Computed values

GaAlSe3 in Cc by r²SCAN+rVV10 -> total magnetic moment per atom 0.00 μ_B/atom
Sc4AlN4 in I4/m by DFT (r2SCAN) -> total magnetic moment per atom 0.00 μ_B/atom
BiOF in Pnma by DFT (r2SCAN) -> total magnetic moment per atom 0.00 μ_B/atom
YScO2S in P3m1 by DFT (r2SCAN) -> total magnetic moment per atom 0.00 μ_B/atom
MgBe3SiN4 in P4_2/m by hybrid DFT (HSE06) -> total magnetic moment per atom 0.00 μ_B/atom
Ca4C in Pm-3m by DFT (r2SCAN) -> total magnetic moment per atom 0.40 μ_B/atom
TiMo3N in P4/nmm by DFT (r2SCAN) -> total magnetic moment per atom 0.00 μ_B/atom
CaAlSi in Pnma by DFT (r2SCAN) -> total magnetic moment per atom 0.00 μ_B/atom
AlWO4 in Cmmm by r²SCAN+U -> total magnetic moment per atom 0.00 μ_B/atom
Si2(CN2)N2 in Cmc2_1 by DFT (r2SCAN) -> total magnetic moment per atom 0.00 μ_B/atom
Rb2BrCl5 in Pmn2_1 by r²SCAN+rVV10 -> total magnetic moment per atom 0.00 μ_B/atom
LiNbO3 in Pna2_1 by DFT (r2SCAN) -> total magnetic moment per atom 0.00 μ_B/atom
CaBe2P2 in P-3m1 by DFT (r2SCAN) -> total magnetic moment per atom 0.00 μ_B/atom
MgZnAsI in P-3m1 by DFT (r2SCAN) -> total magnetic moment per atom 0.00 μ_B/atom
Ge5Si in C2221 by r²SCANh -> total magnetic moment per atom 0.00 μ_B/atom
SrN2 in I4/mmm by DFT (r2SCAN) -> total magnetic moment per atom 0.00 μ_B/atom
RbBaSr3MgSbTe4 in P4/nmm by DFT (r2SCAN) -> total magnetic moment per atom 0.00 μ_B/atom
Li2Cu7NbV2Te12 in Cmm2 by DFT (r2SCAN) -> total magnetic moment per atom 0.00 μ_B/atom
Rb6Bi2O in R-3 by DFT (r2SCAN) -> total magnetic moment per atom 0.00 μ_B/atom
V13O16 in Fmm2 by SCAN (remark: the magnetic order is undecided) -> total magnetic moment per atom 0.20 μ_B/atom
Fe2CoRh in Pmma by DFT (r2SCAN) -> total magnetic moment per atom 2.31 μ_B/atom
MoNCl in R3m by HSE06+D3 -> total magnetic moment per atom 0.00 μ_B/atom
MgZn2O3 in Immm by DFT (r2SCAN) -> total magnetic moment per atom 0.00 μ_B/atom
TaAlB4 in P6/mmm by r²SCAN+rVV10 -> total magnetic moment per atom 0.00 μ_B/atom
InN in P3m1 by DFT (r2SCAN) -> total magnetic moment per atom 0.00 μ_B/atom
AgRhS2 in P3m1 by r²SCAN+rVV10 -> total magnetic moment per atom 0.00 μ_B/atom
CuNb3O8 in Ibam by DFT (r2SCAN) -> total magnetic moment per atom 0.00 μ_B/atom
LiNb8O10 in I4_1/amd by DFT (r2SCAN) -> total magnetic moment per atom 0.00 μ_B/atom
NbOCl2 in C2 by r²SCAN+rVV10 -> total magnetic moment per atom 0.00 μ_B/atom
LiBaYMgCd2Sb4 in P2_1/m by DFT (r2SCAN) -> total magnetic moment per atom 0.00 μ_B/atom
VWO4 in Cmmm by r²SCAN+U -> total magnetic moment per atom 0.50 μ_B/atom
ThCr2Si2-type BaZn2P2 by hybrid DFT (HSE06) -> total magnetic moment per atom 0.00 μ_B/atom